## rhombohedral CrCl$_3$, two-dimensional (2D) nanosheet, 2L
mBEEF results
max. atomic spin moment m$_s$: 3.008 μ_B

## CsLiZrF6 (P312)
HSE results
calculated smallest valence-to-conduction band gap at the same k-point: 9.191 eV

## Ti$_5$Se$_4$(001) (I4/m, tetragonal), slab thickness = 5.1 Å
r2SCAN+SOC results
remark: doubtful: it includes the strain energy of another functional's geometry
γ$_{surf}$: 1.24 J/m2

## PtTaSi (Pnma, orthorhombic)
PET-OMat-S (machine-learned potential) results
ΔH$_f$: -0.74 eV per atom

## TiSn$_2$O$_4$ (P4$_2$/mbc, tetragonal), $\mathrm{Mn_{Sn}}$ center, 1 in every 8 substituted
GGA-PBEsol results
total magnetic moment per cell: 5 μ_B
max. atomic spin moment m$_s$: 3.846 μ_B

## Al$_2$Nb$_2$Ti (P4/mbm, tetragonal), $\mathrm{V_{Ti}}^{0}$ center, supercell size: 30 atoms
r²SCAN results
near-Fermi-level density of states (DOS, window half-width ≈ 0.4 eV): 0.765 states/eV per atom

## Zr2Rh3Si (R-3m), As substituting for Si, 1 in 4
HSE12s results
near-Fermi-level density of states (DOS, window half-width ≈ 0.4 eV): 0.497 states/eV per atom

## RuCa$_2$Si$_2$(001) (C2/m, monoclinic), slab thickness = 8.8 Å
HSE results
electron work function: 3.12 eV